* the reaction Al(CH3CH(CH2)CH3)2(EtCp)* → Al(CH3CH(CH2)CH3)2* + (EtCp)* on Al-terminated NiAl(100): rev-vdW-DF2 (remark: this method missed its lab check; the path may not begin at the reactant's pose; further bonds break past the saddle) apparent activation energy relative to the gas-phase reactant -2.30 eV